When Si replacing As (Si_As) in zinc blende indium arsenide (-1 charge state, excluding phonon scattering by free carriers) is calculated with PBEsol (partly with r²SCAN force constants) + T-matrix and Boltzmann transport (remark: the same calculation in r2SCAN missed its lab check on dopants that give free carriers; the defect's scattering is probably a little low; the host's gap nearly or wholly closes in this functional), the threshold defect concentration (lowering the lattice thermal conductivity at 300 K by 10%) is 5.8e+19 cm⁻³. When a short-circuited TiC(111)/AlN(0001)/TiC(111) capacitor with a wurtzite film and C-terminated electrodes (thickness 8 cation planes, B1-TiC strained in plane to the ferroelectric, atomically sharp interfaces, monodomain) is calculated with PBEsol on r²SCAN+rVV10 geometries (remark: not checked against measurements), the out-of-plane electric field in the film (negative if it opposes the polarization) is 13.8 MV/cm. When CH3C(O)CHC(CH2)O(ads) → CH3C(O)CHCCH2(ads) + O(ads) on IrAl(110) with mixed Al/Ir termination is calculated with harmonic transition-state theory on r²SCAN+rVV10//rev-vdW-DF2 (remark: the same calculation in rev-vdW-DF2 missed its lab check on barriers), the log10 of the forward rate constant in s⁻¹ (200 °C) is 2.4, the log10 of the forward rate constant in s⁻¹ (300 °C) is 4.3, the log10 of the forward rate constant in s⁻¹ (400 °C) is 5.6 and the log10 of the backward rate constant in s⁻¹ (300 °C, per site at unit coverages) is 3.9. We ran scalar-relativistic r²SCAN on a two-atom system of uncharged Ga and In in free space (most stable electronic state found) and found that its highest occupied orbital energy (0.3 Å apart) is -3.63 eV, its highest occupied orbital energy (0.35 Å apart) is -1.06 eV, its highest occupied orbital energy (0.4 Å apart) is -4.35 eV, its highest occupied orbital energy (0.45 Å apart) is -6.89 eV, its highest occupied orbital energy (0.5 Å apart) is -6.85 eV and its highest occupied orbital energy (0.6 Å apart) is -6.21 eV. When substitutional indium on an tantalum site in a-Ta50Si20N30 (sample mean, one value per site) is calculated with RPBE on r²SCAN geometries (remark: not checked against measurements; a learned potential made the glass; some hops differ from the host atom's; sites were chosen for an easy hop of the host's atom), the binding energy to a neighbouring Ta vacancy (positive if they attract) is 0.69 eV. When the dipolar dissociation (DD) channel e⁻ + PbBr3 → Br⁻ + [PbBr2]⁺ + e⁻ (gas phase) is calculated with ωB97M-V//ωB97X-D3(BJ) (remark: not checked against measurements), the thermochemical threshold energy at 0 K is 6.87 eV. We ran HSE06 on r²SCAN geometries on an O atom (bonded to 3 In and 1 Zn; 3.57 Å from the defect) at interstitial H (charge +1; as a hydroxyl; nearest metals In at 2.7 Å, Ga at 2.7 Å, In at 2.7 Å, In at 2.8 Å and In at 2.9 Å) in amorphous multicomponent oxide with In, Ga and Zn cations in a mole ratio of 4:1:1 (remark: such values missed their lab check; a learned potential made the glass) and found that its quadrupole coupling C_Q of ¹⁷O is -1.93 MHz. When W(NtBu)2(NMe2)2 adsorbed on chlorinated monoclinic HfO2(-111), with 2.3 terminal Cl and 6.9 bridging Cl per nm² (molecular adsorption, coverage 0.57 nm⁻²) is calculated with HSE06-D3//r²SCAN+rVV10 (remark: not checked against measurements), the adsorption energy (negative if bound) is -1.05 eV. When the aqueous cleavage of the In-As bond of InCl2(H2O)-AsH2 (a cluster model of InAs) by OH⁻ (3 further explicit waters, etchant at 1 mol/L, hydrolysis) is calculated with ωB97M-V/SMD//B3LYP-D4 (remark: this method missed its lab check; the metal has fewer neighbors than in many solids, so may react far more easily than its film; the metal may hold too few waters; ωB97M-V's barriers on metals are below measured ones), the gas-phase electronic part of the Gibbs energy barrier at 25 °C is 180.5 kJ/mol, the continuum solvation part of the Gibbs energy barrier at 25 °C is -56.7 kJ/mol, the zero-point part of the Gibbs energy barrier at 25 °C is -13.4 kJ/mol, the thermal enthalpy part of the Gibbs energy barrier at 25 °C is -3.3 kJ/mol and the entropic (-TΔS) part of the Gibbs energy barrier at 25 °C is 7.8 kJ/mol. We ran LDA on vacancy-compensated Fe-doped ZrO2 in the antipolar Pbca structure, 12.5% Fe on cation sites, 3.12% V_O on O sites (zero stress, one Zr28Fe4O62 special quasirandom structure (SQS)) (remark: not checked against measurements) and found that its shortest edge of the pseudocubic cell is 4.973 Å, its middle edge of the pseudocubic cell is 5.018 Å and its longest edge of the pseudocubic cell is 5.172 Å. We ran RPBE//r²SCAN+rVV10 on the reaction N(surface) + 3/2 Br2(g) → 3 Br(surface) + 1/2 N2(g) on initially bare AlN(10-10) after substitution of 1.1 N per nm², each by 3 Br (0.93 nm^2 surface supercell) (remark: not checked against measurements) and found that its mean reaction energy (from zero up to this coverage) is -4.54 eV. We ran rev-vdW-DF2//r²SCAN+rVV10 on the reaction Cl(g) → Cl(surface) on initially bare Ag(111), after adsorbing 3.5 Cl per nm² (0.86 nm² cell) (remark: r2SCAN+rVV10 missed its lab check) and found that its mean reaction energy (from zero up to this coverage) is -3.09 eV. When the gas-phase dissociative electron attachment e⁻ + Si(SiMe3)F3 → Si(SiMe3)F2 + F⁻ is calculated with B2GP-PLYP-D3(BJ)//ωB97X-D3(BJ) (remark: not checked against measurements), the thermochemical threshold energy at 0 K is 3.43 eV. When the dissociation of adsorbed MoO2Cl2 into adsorbed MoOCl2 and O on Cl-covered, Si-terminated tetragonal MoSi2(112) (8.1 Cl nm⁻²) (cell cross-section 1.24 nm^2) is calculated with harmonic transition-state theory on r²SCAN+rVV10//rev-vdW-DF2 (remark: the same calculation in rev-vdW-DF2 missed its lab check on clean surfaces' barriers; the surface itself rearranges; the layer rearranges into a higher form than its reference, and a lower one may exist; it may split as it lands; the layer has a lower arrangement that the search missed; may include a further rebuilding of the surface; may be too fast, as any rise to the separated fragments isn't counted), the log10 of the forward rate constant in s⁻¹ (200 °C) is 11.7, the log10 of the forward rate constant in s⁻¹ (300 °C) is 11.9 and the log10 of the forward rate constant in s⁻¹ (400 °C) is 12.1. We ran LDA on Sc-doped polar orthorhombic HfO2 (Pca2₁) with Sc on 6.25% of cation sites and charge-compensating vacancies on 1.56% of O sites (Hf30Sc2O63 SQS (one configuration), (111) film, in-plane strain +3% biaxial, single domain, long axis labelled 1, polarization axis labelled 3 with its sense taken from the fluorite parent) (remark: not checked against measurements) and found that its elastic constant C11 is 303 GPa, its elastic constant C22 is 380 GPa, its elastic constant C33 is 386 GPa, its elastic constant C23 is 115 GPa, its elastic constant C13 is 83 GPa and its elastic constant C12 is 107 GPa. When the C11b MoSi2(110) / 4 atomic planes of bcc Ta(110) / C11b MoSi2(110) junction (stacking sequence from the bottom, 3:7:3 surface-cell match, coherency strain at most 2.1%, relative azimuthal rotation of close-packed rows between neighbours 6° then 6°) is calculated with r²SCAN (remark: an idealized interface), the interlayer spacing (between the Ta and the upper MoSi2) is 2.33 Å, the shortest Ta-Si distance (between the Ta and the upper MoSi2) is 2.63 Å and the shortest Ta-Mo distance (between the Ta and the upper MoSi2) is 2.73 Å. We ran HISS on the vacancy–B complex (V_C–B_Si) in 4H-silicon carbide [P63mc, no. 186] (on the hexagonal site of C and the quasi-cubic site of Si, magnetic moment 0 μB at charge +1 and 1 μB at charge 0, metastable configuration at charge +1) (remark: such values missed their lab check) and found that its vertical emission energy if radiative (electron capture at charge +1) is 0.74 eV, its vertical photoionization energy (electron release from charge 0) is 1.81 eV, its vertical emission energy if radiative (hole capture at charge 0) is 1.87 eV and its vertical photoionization energy (hole release from charge +1) is 2.94 eV. When the aqueous conversion of [Co(C3H10N2)(H2O)4]²⁺ (octahedral, quartet, ligand bound by 2 amine N) to [Co(C3H10N2)(H2O)3]²⁺ (trigonal bipyramidal, quartet, ligand bound by 2 amine N) (balanced by liquid water; ligand, in any protonation state: 1,3-diaminopropane) is calculated with r²SCAN-D4/SMD//B3LYP-D4 with no outer waters (remark: not checked against measurements), the standard Gibbs energy change at 25 °C is 11.4 kJ/mol. We ran PBE0-D3(BJ)/SMD//B3LYP-D4 on the cleavage of the Ge–Si bond by NH3 in water for the Ge(SiH3)(OH)2-SiH3 cluster model of SiGe (explicit solvation by 3 extra waters, 1 molar etchant, direct channel, not via an adduct) (remark: this method missed its lab check; no saddle was found, so a constrained structure stands in for it) and found that its Gibbs energy of the first transition state relative to the separated reactants (Ge-N forms and Ge-Si breaks, 25 °C) is 136.2 kJ/mol. When the reaction Si-Si + H2O → Si-OH + H-Si of one molecule with one Si-Si bond in hydrogenated a-Si containing 10 atomic percent hydrogen (represented by H12Si108) (scission of a representative 2.37 Å Si–Si bond, attacked end attached to 4 Si, leaving end to 4 Si at 90°, 96° and 116° relative to the scissile bond) is calculated with transition-state theory on r²SCAN+rVV10 (remark: not checked against measurements; a learned potential made the glass; may be several orders of magnitude too high; the highest of 2 saddles; a higher saddle may lie on the way; no tunnelling or back reaction), the log10 of the rate constant in s⁻¹ (once the molecule is beside the bond, 25 °C) is -8.1. We ran r²SCAN + a wind-force scattering model on the jump of one host Al atom into a neighboring Al vacancy in Os2Al3 [I4/mmm] (2.78 Å jump with fractional vector 0, 0, 0.2, from the 2a Al site to the 4e Al site) (remark: this method missed its lab check; its sign is often wrong in transition metals) and found that its electron-wind coefficient K, the wind's effective charge times the resistivity (negative if pushed along the electron flow) (current along the jump) is -118 μΩ cm. We ran HSE06 on r²SCAN geometries on an O atom (bonded to 3 In and 1 Zn; 3.64 Å from the defect) at interstitial H (charge -1; as a hydroxyl; nearest metals Ga at 2.3 Å, Ga at 2.4 Å, Zn at 2.4 Å, In at 2.6 Å and Zn at 2.7 Å) in amorphous InGaZnO4 (remark: such values missed their lab check; a learned potential made the glass; it may ionize in a larger cell; metals trap two of the electrons, and in HSE06 such forms are almost never as stable as charge +1; includes a lasting rearrangement of the glass; the sign means little, as η is near 1) and found that its quadrupole coupling C_Q of ¹⁷O is 2.66 MHz. We ran scalar-relativistic Hartree-Fock on a two-atom system of uncharged Pd and Ba in free space (lowest potential curve found, separated-atom asymptote set to zero) (remark: not checked against measurements) and found that its interaction energy (0.8 Å apart) is 710.5 eV, its interaction energy (0.9 Å apart) is 450.6 eV, its interaction energy (1 Å apart) is 281.5 eV, its interaction energy (1.1 Å apart) is 175.6 eV, its interaction energy (1.2 Å apart) is 110.3 eV and its interaction energy (1.3 Å apart) is 69.92 eV. We ran r²SCAN+rVV10 on In-doped anatase TiO2 with 2 In substituting for Ti and 1 oxygen vacancy per 16 formula units (lowest-energy configuration found, zero stress, space group Pm) (remark: not checked against measurements) and found that its share of O in the valence band edge is 0.95 and its share of Ti in the conduction band edge is 0.98.